[Boltzmann equation in r2SCAN] Cr4Ga in #166, temperature: 300 (remark: without scattering by spins): Tr(κL)/3 (r2SCAN, T = 300 K) = 24.0 W/(m·K), 300 K lattice thermal conductivity (LTC) in the lowest-κ direction from r2SCAN Boltzmann transport calculations = 23.36 W/(m·K), r2SCAN Boltzmann-transport lattice thermal conductivity anisotropy (highest/lowest direction) at 300 K = 1.04
[DFT-r2SCAN] Ni2Ir2Pt in C2/m, wavelength: 633, thickness: 10: minimum plasma energy over polarizations = 2.90 eV, ratio of the two largest principal plasma energies (smaller/larger) = 0.92, spectral reflectance at 633 nm = 77 %, plasmonic quality factor −ε1/ε2 at 633 nm = 0.75, CIELAB L* = 90, CIELAB red–green component = 0.00
[r2SCAN+rVV10] Cu6Pd3Te5 in I4/mmm: calculated VBM–CBM gap = 0.00 eV
[r2SCAN+rVV10] BeNbTe in #63: shear modulus μ = 32 GPa, elastic modulus = 80 GPa
[r2SCAN+rVV10] PdO2 in Pbcn, (110) surface: ionization potential (IP) = 7.32 eV
[linear response in r2SCAN] NiBe3 in Immm, spin-orbit: if heavy: electron-phonon coupling constant = 0.33
[r2SCAN+U] TiOS in #198: E_f = -2.22 eV per atom
[r2SCAN's bands fitted to HSE06's (with spin-orbit coupling)] CuAuInAlTe4 in #82, temperature: 600, bands: hse06, carriers: electrons, doping: 19: HSE06+SOC band gap of the bands used = 0.59 eV
[DFT-r2SCAN] Hf2Co in #140, no spin: shear modulus μ = 33.1 GPa, elastic modulus = 92.2 GPa
[G₀W₀@r2SCAN] Nd4O5Se in P-3m1, gap: G0W0 (remark: 4f levels left out): calculated G0W0 direct quasiparticle gap = 4.30 eV
[DFT-r2SCAN] ordered Cs0.5K0.5AlO2 in #29: E_f = -2.78 eV per atom
[DFT-r2SCAN] Hf2IrAl3 in #166: density ρ = 10.51 g/cm^3, formation energy with respect to competing phases = 5 meV atom⁻¹, E_coh = 5.89 eV per atom, density of states at the Fermi level = 0.50 per eV per atom
[r2SCAN+rVV10] Na2BaTe in #139: shear modulus μ = 8 GPa, elastic modulus = 21 GPa
[HSE06, on the structure from r2SCAN+U, of the electrons alone, at long wavelengths] MnAlNbO5 in P-1: real part of the refractive index = 1.969, n_max − n_min = 0.061
[a model fitted to full electron-phonon transport (PBEsol, on bands fitted to HSE06's)] CsPrMgCd2S5 in P3m1, carriers: electrons: peak directionally averaged thermoelectric power factor for electrons, predicted by a model fit to full matrix elements = 2.3 μW/(cm K²)
[r2SCAN+D4] Tm2ZnO2Cl4 in #164: E_f = -2.83 eV per atom
[DFT-r2SCAN] α-bismuth tetratitanate: r2SCAN electronic dielectric constant = 6.09
[DFT-r2SCAN] Y3Se4(010) in #65: vacuum work function = 3.64 eV
[DFT-HSE06] Ca2C in Fm-3m: V/N = 20.5 Å³ per atom
[r2SCAN+rVV10] TaRe in #221: density ρ = 18.98 g/cm^3, E_coh = 8.68 eV per atom, density of states at the Fermi level = 0.207 per eV per atom
[DFT-HSE06] Ba7PbMn6O20 in #8, temperature: 300: fraction of the scattering of heat-carrying phonons arising from four-phonon (4ph) processes in an HSE06 Boltzmann transport calculation at 300 K = 14.9 %, phonon mean free path at which the normalized cumulative κL reaches 0.5 (BTE with HSE06, T = 300 K) = 4.7 nm
[G0W0 with spin-orbit coupling] BiMgCdAlTe2 in #186: calculated VBM–CBM gap = 0.73 eV
[r2SCAN+rVV10] YInSe2 in #166: E_f = -1.50 eV per atom
[DFT-HSE06] Tl2BaTe2 in #166: electron Fermi-surface complexity factor calculated with the HSE06 hybrid functional = 8.6, HSE06 electron effective mass along the lightest direction = 0.32 m0, me* (HSE06, heaviest direction) = 1.01 m0, smallest HSE06 direct gap between the first and second conduction bands near the band edge = 0.66 eV, assured Fermi surface complexity factor for electrons from HSE06 = 1.7, assured conduction-band density of states effective mass at the HSE06 level = 0.64 m0